With PET-MAD-S 1.6 (machine-learned potential), we obtain for a neutral vacancy on the Ge sublattice in RhCaGeSi₂ (I4mm) (25-atom supercell, referenced to the pure elements) a defect formation energy of 1.74 eV. With WC, we obtain for Pd2AuAg2In2 (C2/m) an average DOS within approximately ±0.2 eV of the Fermi level of 0.330 states/eV per atom. With optB88-vdW, we obtain for a Na-for-Nb substitution (site 2 of 2) in 1T''-NbTe₂ (on 1 of 9 sublattice sites) (remark: doubtful: it includes the strain energy of another functional's geometry) a substitution energy E_sub of 1.26 eV. Calculations on the (100) surface of SrCrMn2F8 (Cmmm) (10.5 Å film) with r²SCAN+rVV10 (remark: not the ground state) yield a max. atomic spin moment m_s of 4.448 Bohr magnetons.